- Al3Sc2YN6 (space group Cm, No. 8): GGA-PBEsol mean distance from the Al site to its 6 nearest neighbours 2.130 Å